Simulation summary

Q: What does ωB97M-V/SMD//B3LYP-D4 with no outer waters give for aqueous [Ge(C3H4O3)(OH)3]⁻ (trigonal bipyramidal, singlet, ligand bound by 1 alcohol O and 1 carboxyl O; ligand, in any protonation state: L-lactate)?
A: The IAO charge on Ge is 1.71 e, the intrinsic atomic orbital charge on the L-lactate ligand is -1.19 e, the mean IAO partial charge on the OH ligands is -0.51 e and the IAO charge on the most positive H is 0.404 e.